First-principles data

Formula	Symmetry	System	Functional	Remark	Result
TiSi	Pnma	Au migration by the interstitial mechanism, axes b < c < a	r2SCAN meta-GGA	not checked against measurements	diffusion barrier along [010] 2.07 eV; migration barrier in all three dimensions 2.47 eV; highest saddle-point energy along the Au diffusion path relative to bulk Au 6.46 eV; energy cost of the true interstitial over the most stable form, where it replaces a host atom on its site 0.45 eV; Em for the direct interstitial mechanism, solute never residing on a host site 1.62 eV
the gas-phase protolysis WCl2F3 + HF → WClF4 + HCl	-	-	r2SCAN-D4//ωB97X-D3(BJ)	the same calculation in ωB97M-V missed its lab check on transition metals' reaction enthalpies; strong spin-orbit coupling is left out	ΔHr(T = 298 K) -9.1 kJ mol⁻¹
diamond cubic Si	Fd-3m	Sn on Si's site next to interstitial C, net spin 1 μB at charge +1 and 0 μB at charge 0	r2SCAN meta-GGA	such barriers missed their lab check, and real ones can be far lower	non-radiative electron-capture barrier by Marcus theory, starting from charge state +1 0.92 eV; activation barrier for capture of a hole at charge 0, Marcus model 0.01 eV
single Hf adatom at a close-packed step of fcc Co(100)	-	-	transition-state theory on RPBE	the same calculation in r2SCAN+rVV10 missed its lab check on barriers; the adatom is metastable, as it's lower once it enters or rearranges the surface; the prefactor is assumed, and may be tenfold off	exchange-mediated step-descent rate per path, 25 °C 2600 s⁻¹; exchange-mediated step-descent rate per path, 100 °C 150000 s⁻¹; exchange-mediated step-descent rate per path, 250 °C 1.5e+07 s⁻¹; exchange-mediated step-descent rate per path, 400 °C 1.9e+08 s⁻¹